Calculated properties

Q: What does HSE06 give for Hf3RhCo2 (P4/mmm)?
A: The net spin moment is 0.46 μB per atom.

Task: estimate the PBEsol result for tetragonal Ir₈In (I4/mmm).
Answer: elastic tensor component C33 528.8 GPa, elastic tensor component C44 182.9 GPa, Poisson's ratio from the Hill-averaged bulk and shear moduli 0.288, polycrystalline longitudinal elastic wave velocity vl 5.067 km s⁻¹, vt (polycrystal) 2.765 km s⁻¹ and ΘD (elastic) 375.4 K